We ran B3LYP-D4/C-PCM with 12 explicit outer waters on the aqueous species TaO(C₆H₅O₃)(OH)₃⁻ (octahedral, singlet, ligand bound by 1 carbonyl O and 1 phenolic O; ligand, in any protonation state: maltolate) and found that its mean bond length from Ta to the ligand's phenolic O is 2.106 Å, its mean bond length from Ta to the ligand's carbonyl O is 2.304 Å, its mean bond length from Ta to oxo is 1.803 Å, its mean bond length from Ta to hydroxide is 2.004 Å, its number of hydrogen bonds donated to the outer waters is 2 and its number of hydrogen bonds accepted from the outer waters is 7.

When the aqueous equilibrium [Cd(C2H8N2)(H2O)4]²⁺ ⇌ [Cd(C2H8N2)(OH)(H2O)2]⁺ + H2O + H⁺ (ligand, in any protonation state: ethylenediamine) is calculated with r²SCAN-D4/SMD//B3LYP-D4 with no outer waters and a literature proton hydration energy (remark: the same calculation in ωB97M-V/SMD missed its lab check; the method's mean absolute error on like measurements is 4.0 log units), the pKa at 25 °C is 10.7.

We ran HSE06-D3//r²SCAN+rVV10 on CO₂ on aminated m-HfO₂(001) with 3.8 nm⁻² of bridging NH₂ and 3.8 nm⁻² of bridging OH (adsorbed as the whole molecule, 0.95 per square nanometre) (remark: not checked against measurements; the surface is metastable, as it has a lower form; at best metastable, as a reacted form is lower in r2SCAN+rVV10) and found that its adsorption energy (negative if bound) is -0.51 eV.

We ran DD-PBE0 on HSE06 geometries on a N monovacancy adjacent to substitutional Ca on the Al site (V_N–Ca_Al) in wurtzite AlN (charge +1, spin 1/2, about Cs symmetry, nucleus: Al with 4 N at 1.85 to 1.91 Å, 2.94 Å from the atom with the most spin, mean of 2 alike) (remark: the isotropic part lacks core polarization) and found that its isotropic ²⁷Al hyperfine coupling a is 9.58 MHz and its axial ²⁷Al hyperfine coupling b (A∥ = a + 2b) is 0.79 MHz.

We ran RPBE ΔSCF on r²SCAN+rVV10 geometries on a Hf atom (bonded to 4 O, and to O of the surface) of intact adsorbed Hf(OtBu)4 on Ru(0001)-(2×2) with 0.25 ML of O in hcp sites (adsorbed at a surface density of 0.57 × 10¹⁴ per cm²) (remark: not checked against measurements; a bond of the surface opens; less sure for a transition metal in a compound) and found that its core-level Hf 4f7/2 binding-energy shift (relative to Hf bonded to 4 O in gaseous Hf(OtBu)4, after adding the adsorbate-free surface's work function) is -0.12 eV.

We ran PBEsol on HSE06 geometries on substitutional Sc on the Al site (Sc_Al) in α-Al₂O₃ (charge -1, spin 1/2, about C1 symmetry, nucleus: Al with 6 O at 1.84 to 2.00 Å, 2.85 Å from the atom with the most spin) and found that its quadrupole coupling eQVzz/h of ²⁷Al is 2.17 MHz and its net spin on the atom (in its Voronoi cell) is 0.005 electrons.

We ran ωB97M-V/C-PCM//B3LYP-D4 on HCl attack on the Hf-O bond of the cluster Hf(OH)₃-OTi(OH)₃ representing doped or mixed HfO₂, aqueous phase (pathway with the new ligand coordinating to the metal first, 3 additional explicit waters, preformed etchant complex at 1 mol/L) (remark: this method missed its lab check; includes the metal's uptake of water; the metal may hold too few waters; forms with a further bridge, which can be much lower, were left out) and found that its Gibbs energy of the product complex relative to the separated reactants (25 °C) is -106.2 kJ/mol.

We ran LAK on r²SCAN geometries on an In atom (bonded to 6 O at 2.08 to 2.35 Å) in In-Ga-Zn oxide (amorphous, 5:1:6 metal atomic ratio) (quenched structure 7, no defects) (remark: such values missed their lab check, which had only other elements; a learned potential made the glass) and found that its quadrupole coupling C_Q of ¹¹⁵In is -196 MHz.

When diffusion of the pair of substitutional S and a vacancy on Al sites along the Σ5 (310)[001] symmetric tilt grain boundary in θ-CuAl2 is calculated with r2SCAN (remark: not checked against measurements; a path might leave an antisite behind), the migration barrier (along [1-30]) is 2.49 eV, the migration barrier in the easiest direction minus the bulk's is 0.61 eV and the migration barrier in the easiest direction minus the bulk's, plus the segregation energy is -1.01 eV.

When V_O near the amorphous-Al₂O₃/SnO(001) interface (z = 1.5 Å into a-Al₂O₃ (z = 0 at interface 2), bonding neighbors: 3 Al) is calculated with HSE06+D3(BJ) (remark: one site in one model; one charge is only metastable; a lower structure may be missing; this method missed its lab check; includes rebonding), the vertical level above valence band of SnO (charge +2 to +1) is 0.84 eV, the relaxation energy after the vertical transition (charge +2 to +1) is 1.14 eV and the mass-weighted displacement ΔQ between the charge states (+2/+1) is 5.7 amu^½ Å.

When the gas-phase protolysis Ni(acac)2 + (CH3)3CNH2 → Ni((CH3)3CNH)(acac) + Hacac (Hacac: acetylacetone (enol), acac: acetylacetonate) is calculated with collision-limit rate theory on r²SCAN-D4//ωB97X-D3(BJ) (remark: the same calculation in ωB97M-V missed its lab check on rates; no saddle was found, and the real rate may be far lower; a ground state's spin is unsure), the log10 of an upper bound on the rate constant in cm³ molecule⁻¹ s⁻¹ (100 °C, high-pressure limit) is -23.4, the log10 of an upper bound on the rate constant in cm³ molecule⁻¹ s⁻¹ (200 °C, high-pressure limit) is -20.4, the log10 of an upper bound on the rate constant in cm³ molecule⁻¹ s⁻¹ (300 °C, high-pressure limit) is -18.4 and the log10 of an upper bound on the rate constant in cm³ molecule⁻¹ s⁻¹ (400 °C, high-pressure limit) is -17.0.

We ran HSE06 on r²SCAN+rVV10 geometries on wurtzite-type Al₀.₇₅Sc₀.₂₅N containing 4.17 at.% substitutional phosphorus on an anion basis (zero stress, one Al₃₆Sc₁₂P₂N₄₆ special quasirandom structure (SQS)) (remark: this method missed its lab check) and found that its calculated band gap (counting any defect levels) is 3.88 eV.

We ran r2SCAN on interstitial Au (Auᵢ) diffusion in hexagonal La₂O₃ (path: the lowest for long-range travel within one plane, charge +1) (remark: not checked against measurements) and found that its migration barrier is 0.42 eV.

When an individual O atom on the (0001) surface of Mg is calculated with PBEsol (remark: the same calculation in r2SCAN+rVV10 missed its lab check on barriers), the hopping diffusion barrier in the easiest direction is 0.794 eV.

We ran RPBE-D3//r²SCAN+rVV10 on SiHCl₃/hydroxylated β-Ga₂O₃(010) with terminal and bridging OH coverages of 5.8 and 5.8 nm⁻² respectively (adsorbed as the whole molecule, 0.73 per square nanometre) (remark: not checked against measurements; at best metastable, as a reacted form is lower in r2SCAN+rVV10; a bond of the surface opens) and found that its adsorption energy (negative if bound) is -0.89 eV.

We ran HSE06 on substitutional Li on the Zn site adjacent to substitutional F on the O site (Li_Zn–F_O) in InGaZnO₄ (space group P2/m) (with an ordered cation distribution, O site with local environment 3 In + 1 Zn, mean neighbour distance 2.12 Å, net spin moment 1 μB when the charge is +1 and 0 μB when it is 0, in a metastable geometry when it is +1) (remark: such barriers missed their lab check, and real ones can be far lower) and found that its classical capture barrier from the configuration-coordinate curves (electron capture at charge +1) is 0.48 eV.

When Ru at the coincidence boundary between Mo (110) and hexagonal wurtzite AlN (000-1) terminated by N (one solute per 0.84 nm² of interface, lattice-matched at 6:5 surface cells with a 19.5° twist, mismatch strain of 1.4% and -0.6% taken up by AlN) is calculated with r2SCAN (remark: not checked against measurements; an idealized interface, with no sites tried inside the AlN), the free-surface segregation energy from a substitutional site in bulk Mo (negative if bound) (solute on the Mo fracture surface) is -0.61 eV.

When vacancy-mediated Ti diffusion in Ta₂C (space group P-3m1) (substitutional on the Ta site, paired with a Ta vacancy, chemical potentials limited by the elemental phases or spontaneous vacancy formation, competing compounds neglected) is calculated with optB86b-vdW on r²SCAN geometries (remark: the same calculation in r2SCAN missed its lab check; diffusion in real samples may be far faster), the activation energy of diffusion with equilibrium vacancies (Ta-rich) is 8.58 eV and the activation energy of diffusion with equilibrium vacancies (C-rich) is 7.59 eV.

We ran ωB97M-V/SMD//B3LYP-D4 on the first transition state in the aqueous cleavage of the Si-O bond of Si(OH)F2-OSiH3 (a cluster model of SiO2) by water (2 further explicit waters, in pure water, associative path; at this point: Si-O forms and H transfer) and found that its Si-O Wiberg bond order (bond to the leaving group) is 0.72, its intrinsic atomic orbital charge on the central Si is 2.01 e, its intrinsic atomic orbital charge on the leaving O is -1.02 e and its Si-O Wiberg bond order (forming bond) is 0.27.

We ran RPBE on CrSi₂ (space group P6₂22) (C40 crystal, shear plane (11-21), shear direction [1-100], cell otherwise free to relax) and found that its true shear stress (at 1.4% shear strain) is 2.26 GPa, its true shear stress (at 3.5% shear strain) is 5.60 GPa, its true shear stress (at 7% shear strain) is 10.8 GPa, its true shear stress (at 10.5% shear strain) is 15.3 GPa, its true shear stress (at 14% shear strain) is 18.7 GPa and its true shear stress (at 17.5% shear strain) is 21.0 GPa.

We ran HSE06 (relaxed in HSE06) on interstitial H in amorphous In2O3 (in cells of 150 atoms) (150-atom model no. 3, EF = E_CBM, chemical potential from ½H₂) (remark: a learned potential made the glass; not checked against measurements) and found that its formation energy at the most stable site (charge +1) is -1.64 eV, its formation energy at the most stable site (charge -1, counting only the hydride at -1) is 1.45 eV and its formation energy at the most stable site (charge -1, as a hydroxyl beside two trapped electrons) is 1.34 eV.

When F at the Ir(111)/TaN(0001) coincidence interface with N-terminated WC-type TaN (one solute per 1.02 nm² of interface, lattice-matched at 16:13 surface cells with a 13.9° twist, mismatch strain of 2.7% and 2.7% taken up by TaN) is calculated with PBEsol (remark: the same calculation in r2SCAN missed its lab check; an idealized interface, with no sites tried inside the TaN; the fracture surfaces are metastable), the Rice-Wang change in the work of separation per solute atom (negative if embrittling) (solute on the TaN fracture surface) is -4.27 eV.

When the reaction H2O* → OH* + H* on Mo(321) precovered with 1.2 C6H6 per nm² (1.67 nm² cell) is calculated with r²SCAN+rVV10//rev-vdW-DF2 (remark: the same calculation in rev-vdW-DF2 missed its lab check on clean surfaces' barriers; any barrier to entering the layer is left out), the energy of the transition state relative to the gas-phase reactant is -0.55 eV.

We ran r²SCAN-D4//rev-vdW-DF2 on the sublimation 1/2 Al2(C7H16NO)2(tBu)4(s) → AlC15H34NO(g) (C7H16NO has SMILES CC(C)(C)NCCC[O-]) (molecular crystal, C2/c, Z = 4 per primitive cell, hypothetical packing taken from the Ga analogue, ordered model of a disordered structure) (remark: the same calculation in rev-vdW-DF2 missed its lab check on differences between like compounds) and found that its static sublimation energy (no vibrations) is 117.1 kJ/mol and its sublimation enthalpy at 298 K (estimated as the static energy minus 2RT) is 112.1 kJ/mol.